First-principles data

Q: What does GGA-PBEsol give for the perovskite phase of BaTiO$_{3}$ ((111) film at +2% biaxial strain, space group Cm, pseudocubic axes a ≤ b ≤ c, single domain at 0 K and fixed strain) (remark: the same calculation in r2SCAN+rVV10 missed its lab check; the cell is polar, so this may be a frozen ferroelectric's response)?
A: The permittivity between fields of ±1 MV/cm (normal to the film) is 38.0, the polarization induced by 1 MV/cm (normal to the film, in the stiffer sense) is 3.25 μC/cm² and the energy density stored at 1 MV/cm (normal to the film, in the stiffer sense) is 1.62 J/cm³.

Q: What does r2SCAN+rVV10 with PBEsol's Born charges and ε∞ give for defective CaTiO$_{3}$ in the perovskite structure with 1 O vacancy and 1 Ti-site Ca per 8 f.u. (minimum-energy configuration among those sampled, fully optimized, P1 symmetry, a ≤ b ≤ c in pseudocubic notation, monodomain, clamped-cell response at 0 K) (remark: this method missed its lab check; the cell is polar, so this may be a frozen ferroelectric's response; r2SCAN+rVV10 overestimates undoped CaTiO3's permittivity)?
A: The permittivity between fields of ±1 MV/cm (along a) is 125, the polarization induced by 1 MV/cm (along a, in the stiffer sense) is 8.78 μC/cm², the energy density stored at 1 MV/cm (along a, in the stiffer sense) is 3.86 J/cm³, the polarization induced by 1 MV/cm (along a, in the softer sense) is 13.18 μC/cm² and the energy density stored at 1 MV/cm (along a, in the softer sense) is 6.57 J/cm³.

Task: estimate the r2SCAN+rVV10 with PBEsol's Born charges and ε∞ result for Ge-doped rutile TiO$_{2}$ (1 Ge replacing Ti in 8 formula units) ((001)-oriented film under +2% biaxial strain, space group P$\bar{1}$, axes of the ideal rutile cell with a ≤ b, single domain, 0 K, constant strain) (remark: this method missed its lab check; functionals disagree on whether it's polar; undoped rutile TiO2 comes out much too soft).
Answer: permittivity between fields of ±1 MV/cm (normal to the film) 163, polarization induced by 1 MV/cm (normal to the film) 14.32 μC/cm² and energy density stored at 1 MV/cm (normal to the film) 6.67 J/cm³

Task: estimate the LDA result for CaO in the B1 (NaCl) phase (stress-free, space group Fm-3m, pseudocubic axes a ≤ b ≤ c, single domain at 0 K and fixed strain) (remark: not checked against measurements).
Answer: permittivity between fields of ±1 MV/cm (along c) 14.9, polarization induced by 1 MV/cm (along c) 1.23 μC/cm² and energy density stored at 1 MV/cm (along c) 0.62 J/cm³

Task: estimate the GGA-PBEsol result for TiO$_{2}$ in the rutile structure with Al on 2 of the Ti sites and 1 O site left vacant in 16 formula units (lowest-energy configuration found, (101) film epitaxially strained to IrO$_{2}$, space group P1, ideal rutile axes, single domain at 0 K and constant strain) (remark: the same calculation in r2SCAN+rVV10 missed its lab check; the rutile cell can't hold a distortion that may lower it; functionals give different space groups; for one orientation of the dopants; seems to include a switch that may be irreversible; the cell is polar, so this may be a frozen ferroelectric's response; undoped rutile TiO2 comes out much too soft).
Answer: permittivity between fields of ±1 MV/cm (normal to the film) 227, polarization induced by 1 MV/cm (normal to the film, in the stiffer sense) 13.03 μC/cm² and energy density stored at 1 MV/cm (normal to the film, in the stiffer sense) 5.14 J/cm³

Q: What does r2SCAN+rVV10 with PBEsol's Born charges and ε∞ give for the perovskite phase of BaZrO$_{3}$ (single-domain (111) film, 0% epitaxial strain, C2/m phase, pseudocubic setting a ≤ b ≤ c, T = 0 K, fixed strain) (remark: not checked against measurements; its symmetry isn't settled)?
A: The permittivity between fields of ±1 MV/cm (normal to the film) is 48.6, the polarization induced by 1 MV/cm (normal to the film) is 4.21 μC/cm² and the energy density stored at 1 MV/cm (normal to the film) is 2.10 J/cm³.

Task: estimate the GGA-PBEsol result for TiO$_{2}$ in the rutile structure with Al on 2 of the Ti sites and 1 O site left vacant in 8 formula units (single-domain (101) film held at -2% biaxial strain, 0 K, fixed cell, most favorable configuration found, space group P1, ideal rutile coordinate system) (remark: the same calculation in r2SCAN+rVV10 missed its lab check; undoped rutile TiO2 comes out much too soft).
Answer: permittivity between fields of ±1 MV/cm (normal to the film) 63.5, polarization induced by 1 MV/cm (normal to the film, in the stiffer sense) 5.33 μC/cm² and energy density stored at 1 MV/cm (normal to the film, in the stiffer sense) 2.60 J/cm³

Q: What does GGA-PBEsol give for perovskite SrTiO$_{3}$:Ca (4 Ca_Sr per 8 f.u.) (one quasi-random cell, (001) film clamped to the lattice of SrMoO3, space group Pm, pseudocubic axes a ≤ b, single domain at 0 K and fixed strain) (remark: the same calculation in r2SCAN+rVV10 missed its lab check; the perovskite cell's tilts and polarity may come from its cation order; for one orientation of the dopants; the cell is polar, so this may be a frozen ferroelectric's response; omits the quantum motion that keeps real SrTiO3 non-polar)?
A: The permittivity between fields of ±1 MV/cm (normal to the film) is 58.3, the polarization induced by 1 MV/cm (normal to the film) is 5.07 μC/cm² and the energy density stored at 1 MV/cm (normal to the film) is 2.53 J/cm³.

Task: estimate the GGA-PBEsol result for a rutile cell of 8 TiO$_{2}$ formula units with substitution of 1 Al for Ti and 1 F for O (lowest-energy configuration found, (101) film epitaxially strained to SnO$_{2}$, space group P1, ideal rutile axes, single domain at 0 K and constant strain) (remark: the same calculation in r2SCAN+rVV10 missed its lab check; for one orientation of the dopants; the cell is polar, so this may be a frozen ferroelectric's response; undoped rutile TiO2 comes out much too soft).
Answer: permittivity between fields of ±1 MV/cm (normal to the film) 89.1, polarization induced by 1 MV/cm (normal to the film, in the stiffer sense) 7.68 μC/cm² and energy density stored at 1 MV/cm (normal to the film, in the stiffer sense) 3.81 J/cm³

Task: estimate the GGA-PBEsol result for perovskite SrTiO$_{3}$:Ba (3 Ba_Sr per 4 f.u.) (lowest arrangement found, (111) film at -2% biaxial strain, space group Pm, pseudocubic axes a ≤ b ≤ c, single domain at 0 K and fixed strain) (remark: the same calculation in r2SCAN+rVV10 missed its lab check; functionals disagree on how polar it is; for one orientation of the dopants; seems to include a switch that may be irreversible; the cell is polar, so this may be a frozen ferroelectric's response; omits the quantum motion that keeps real SrTiO3 non-polar).
Answer: permittivity between fields of ±1 MV/cm (normal to the film) 372, polarization induced by 1 MV/cm (normal to the film, in the stiffer sense) 5.79 μC/cm² and energy density stored at 1 MV/cm (normal to the film, in the stiffer sense) 2.71 J/cm³

Task: estimate the GGA-PBEsol result for a perovskite (SrTiO$_{3}$)_8 cell with 1 H inserted interstitially and Al occupying 1 of the Ti positions (minimum-energy configuration among those sampled, fully optimized, P1 symmetry, a ≤ b ≤ c in pseudocubic notation, monodomain, clamped-cell response at 0 K) (remark: the same calculation in r2SCAN+rVV10 missed its lab check; the cell is polar, so this may be a frozen ferroelectric's response; omits the quantum motion that keeps real SrTiO3 non-polar).
Answer: permittivity between fields of ±1 MV/cm (along c) 171, polarization induced by 1 MV/cm (along c, in the stiffer sense) 13.31 μC/cm², energy density stored at 1 MV/cm (along c, in the stiffer sense) 4.84 J/cm³, polarization induced by 1 MV/cm (along c, in the softer sense) 16.88 μC/cm² and energy density stored at 1 MV/cm (along c, in the softer sense) 5.14 J/cm³

Q: What does LDA give for perovskite SrTiO3 with 4 Ba for Sr in 8 formula units (one quasi-random cell, (110) film at +2% biaxial strain, space group Cc, pseudocubic axes a ≤ b, single domain at 0 K and fixed strain) (remark: the same calculation in r2SCAN+rVV10 missed its lab check; for one orientation of the dopants; seems to include a switch that may be irreversible; the cell is polar, so this may be a frozen ferroelectric's response; omits the quantum motion that keeps real SrTiO3 non-polar)?
A: The permittivity between fields of ±1 MV/cm (normal to the film) is 256, the polarization induced by 1 MV/cm (normal to the film) is 22.58 μC/cm² and the energy density stored at 1 MV/cm (normal to the film) is 8.30 J/cm³.